First-principles data

[PBE] CrB-type ZrCu: formation energy from the elements = -0.14 eV per atom
[PBE] ordered PbSe0.25Te0.75 [P3m1, #156]: formation energy from the elements = -0.35 eV per atom
[PBE] Ba2ZrTiO6 [P4/mmm]: formation energy from the elements = -3.15 eV per atom
[LDA] tantalum niobium nitride (TaNb5N6) [P-6m2, #187] (remark: doubtful: it includes the strain energy of another functional's geometry): formation energy from the elements = -1.54 eV per atom
[SevenNet-l3i5 (machine-learned potential)] ZnSnAl4O8 [C2/m]: formation energy from the elements = -2.20 eV per atom
[MACE-MPA-0 (machine-learned potential)] cesium neodymium oxide (CsNdO2) [I41/amd, #141]: formation energy from the elements = -2.31 eV per atom
[WC] hafnium molybdenum nitride (HfMoN) [P3m1, #156] (remark: doubtful: it includes the strain energy of another functional's geometry): formation energy from the elements = -0.90 eV per atom
[r2SCAN] NbZr2CN2 [Cm, #8], ordered Cm structure with 56% unlike-atom pairs: formation energy from the elements = -1.10 eV per atom
[LDA] Co2Pt2SiGe3 [Pm, #6] (remark: doubtful: it includes the strain energy of another functional's geometry): formation energy from the elements = -0.51 eV per atom
[PBE] Zn2SrCO [P3m1, #156] (remark: doubtful: it includes the strain energy of another functional's geometry): formation energy from the elements = -0.45 eV per atom
[MS2] MnFe3 intermetallic [P2/m, #10] (remark: doubtful: it includes the strain energy of another functional's geometry): formation energy from the elements = 0.04 eV per atom
[PBEsol] PbSr3F8 [C2/m]: formation energy from the elements = -3.56 eV per atom
[rev-vdW-DF2] La2FeAlO6 [Pmmm]: formation energy from the elements = -3.09 eV per atom
[PBEsol] manganese iridium phosphide (Mn3IrP) [P-4m2, #115] (remark: doubtful: it includes the strain energy of another functional's geometry): formation energy from the elements = 0.27 eV per atom
[PBEsol] hafnium niobium nitride (Hf4NbN5) [R-3m, #166]: formation energy from the elements = -1.84 eV per atom
[SevenNet-0 (machine-learned potential)] W2Nb2Se5Te3 [Pm, #6] (remark: doubtful: it includes the strain energy of another functional's geometry): formation energy from the elements = -0.57 eV per atom